Cu2 La1 P2 [Fmmm, #69] by DFT-PBEsol -> D(E) averaged from about 0.4 eV below to about 0.4 eV above EF 0.359 states/eV per atom
Au8 Ge1 [I4/mmm, #139], neutral Ge on the Au site (Ge_Au) (next to 10 Au and 2 Ge), calculated in a cell of 27 atoms by DFT (LDA) -> D(E) averaged from about 0.4 eV below to about 0.4 eV above EF 0.333 states/eV per atom
Ti6ZnBi [P-6m2], Pb substituting for Bi, 1 in 6 by DFT-PBEsol (remark: doubtful: the average over energy may be far from the value at the Fermi level itself, and can even change the other way) -> D(E) averaged from about 0.4 eV below to about 0.4 eV above EF 1.197 states/eV per atom
HfZrAsP [P-6m2], Se substituting for P, 1 in 8 by SG4 -> D(E) averaged from about 0.4 eV below to about 0.4 eV above EF 0.290 states/eV per atom
Ag1 Al1 [P2_1/m, #11] by SCAN+rVV10 -> D(E) averaged from about 0.4 eV below to about 0.4 eV above EF 0.223 states/eV per atom
TiMo5Al2 [P-4m2], Si substituting for Al, 1 in 8 by hybrid DFT (HSE06) -> D(E) averaged from about 0.4 eV below to about 0.4 eV above EF 0.395 states/eV per atom
Ca1 Ga6 Ni1 [P4/mmm, #123], neutral Ga monovacancy (V_Ga) (9-fold site), calculated in a cell of 32 atoms by SG4 -> D(E) averaged from about 0.4 eV below to about 0.4 eV above EF 0.319 states/eV per atom
Cr1 In1 Pt6 [P4/mmm, #123] by DFT-PBEsol -> D(E) averaged from about 0.4 eV below to about 0.4 eV above EF 0.922 states/eV per atom, spin polarization near EF 43.92 %, largest atomic spin magnetic moment 2.493 μB
C1 Ge1 Si1 [P1, #1] by MS1 (remark: doubtful) -> D(E) averaged from about 0.4 eV below to about 0.4 eV above EF 0.116 states/eV per atom
Ir3 V2 Zn1 [P4/mmm, #123] by rev-vdW-DF2 -> D(E) averaged from about 0.4 eV below to about 0.4 eV above EF 0.861 states/eV per atom
Zr4ZnGa [I422], neutral Ga-on-Zr antisite, 24-atom cell by DFT (r2SCAN) -> D(E) averaged from about 0.4 eV below to about 0.4 eV above EF 0.919 states/eV per atom
Sc5Si2Bi [Fmmm] by hybrid DFT (HSE06) -> D(E) averaged from about 0.4 eV below to about 0.4 eV above EF 0.820 states/eV per atom